[HSE06 ΔSCF on r²SCAN+rVV10 geometries] bare monoclinic-phase HfO2 (001) substrate, F atom (in F4Mo; bonded to Mo; F-Mo 1.86 Å) of reacted MoF6 (split into F4Mo (on Hf and O) and 2 × F (on Hf)), surface coverage 0.95 nm⁻² (remark: not checked against measurements; the surface is metastable, as it has a lower form; other products may be lower): core-level F 1s binding-energy shift (relative to F bonded to Mo in gaseous MoF6) = -2.44 eV